{"formula": "Na3Ce2NpS6", "sg": "C2/m", "xc": "r²SCAN", "magnetic moment [μB per atom]": 0.50}
{"formula": "Ti₈AlC₄", "sg": "#87", "xc": "r²SCAN", "bulk modulus [GPa]": 154}
{"formula": "SrCa₂RhO₆", "sg": "#14", "xc": "r²SCAN", "distance to the next valence band of its spin [eV]": 0.00}
{"formula": "HfMn₂", "sg": "#194", "xc": "r²SCAN", "largest spin moment within a sphere [μB]": 3.19, "best other order less best altermagnet [meV per magnetic atom]": -79}
{"formula": "TlScSiS₄", "sg": "#11", "xc": "r2SCAN shifted to the HSE06 gap", "refractive index at 589 nm (at 36° from a)": 2.53, "refractive index at 589 nm (along b)": 2.54, "refractive index at 589 nm (at 17° from c)": 2.63}
{"formula": "SrLaPd₄Sn₂", "sg": "#187", "xc": "r²SCAN", "states at Fermi level with spin-orbit coupling [per eV per atom]": 0.54}
{"formula": "Y(OH)₂I", "sg": "#11", "xc": "HSE", "theoretical least direct gap [eV]": 3.61, "theoretical band gap with spin-orbit coupling [eV]": 3.39, "theoretical least direct gap with spin-orbit coupling [eV]": 3.39}
{"formula": "FrK₂Ag₃Sb₂", "sg": "#166", "xc": "r2SCAN + spin-orbit coupling", "valence spin splitting [meV]": 0.00, "valence spin splitting coefficient α [eV Å]": 0.00, "conduction spin splitting [meV]": 0.00, "conduction spin splitting coefficient α [eV Å]": 0.00}
{"formula": "ZrPd3Ge2", "sg": "Pmc21", "xc": "r²SCAN", "permittivity at 633 nm (ε1)": 3.6, "permittivity at 633 nm (ε2)": 17}
{"formula": "CsNa2LiCl4", "sg": "Cmcm", "xc": "r2SCAN+rVV10", "hole mass (along c) [m_e]": 1.8, "hole mass (along b) [m_e]": 4.6, "hole mass (along a) [m_e]": 6.2}
{"formula": "Tl-1212 TlBa₂YCu₂O₇", "xc": "r2SCAN+U", "magnetic moment [μB per atom]": 0.00}
{"formula": "Er₂Mo₃O₁₀(SeO₃)₂·H₂O", "sg": "#11", "xc": "r²SCAN", "hole mass (along a) [m_e]": 2.9, "hole mass (along b) [m_e]": 3.5}
{"formula": "KBrF4", "sg": "I4/mcm", "xc": "r2SCAN + spin-orbit coupling", "r2SCAN gap with the coupling [eV]": 3.77}
{"formula": "TlEuI₃", "sg": "#63", "xc": "HSE", "theoretical band gap [eV]": 2.89}
{"formula": "Y₁₁Pt₄Zn₉", "sg": "#65", "xc": "r²SCAN", "mean Bader basin volume (Y) [Å³]": 16.6, "mean Bader basin volume (Pt) [Å³]": 28.4, "mean Bader basin volume (Zn) [Å³]": 25.7}
{"formula": "Zn4(P2S6)3", "sg": "C2/m", "xc": "r2SCAN+rVV10", "elastic constant (C44) [GPa]": 1.8, "elastic constant (C55) [GPa]": 8.9, "elastic constant (C66) [GPa]": 15.2, "elastic constant (C15) [GPa]": 1.6, "elastic constant (C25) [GPa]": 0.6, "elastic constant (C35) [GPa]": -1.8}
{"formula": "BaCa₂YAu₄", "sg": "#166", "xc": "r²SCAN", "electrons per atom (filled shells, Ba 5p)": 6.0, "band centre from the Fermi level (filled shells, Ba 5p) [eV]": -14.03, "electrons per atom (filled shells, Y 4d)": 2.4, "band centre from the Fermi level (filled shells, Y 4d) [eV]": -2.54, "electrons per atom (filled shells, Au 5d)": 9.8, "band centre from the Fermi level (filled shells, Au 5d) [eV]": -4.79}
{"formula": "Cs₂Rb₅O₂Br₃", "sg": "#139", "xc": "r2SCAN+rVV10", "electron effective mass [electron masses]": 0.39}
{"formula": "LaZn₂In", "sg": "#63", "xc": "r²SCAN", "volume [Å³ per atom]": 22.2}
{"formula": "Ag₃TaS₄", "sg": "#215", "xc": "r2SCAN+rVV10", "formation energy [eV per atom]": -0.52}
{"formula": "SrCoRuP₂", "sg": "#119", "xc": "r²SCAN", "interband ε2 (0.5 eV)": 18, "interband ε2 (0.75 eV)": 14, "interband ε2 (1 eV)": 20, "interband ε2 (1.25 eV)": 18, "interband ε2 (1.5 eV)": 22, "interband ε2 (2 eV)": 13}
{"formula": "Cs₂PbV₃F₁₂", "sg": "#12", "xc": "r2SCAN+U", "volume [Å³ per atom]": 16.8}
{"formula": "Ca₂TlN", "sg": "#63", "xc": "r²SCAN", "electrons per atom (filled shells, Tl 6s)": 1.5, "band centre from the Fermi level (filled shells, Tl 6s) [eV]": -6.31, "electrons per atom (filled shells, Tl 6p)": 2.2, "band centre from the Fermi level (filled shells, Tl 6p) [eV]": -1.74, "electrons per atom (filled shells, N 2p)": 4.8, "band centre from the Fermi level (filled shells, N 2p) [eV]": -1.39}
{"formula": "Ti5MnIr4", "sg": "P4/mmm", "xc": "r²SCAN", "magnetic moment [μB per atom]": 0.00}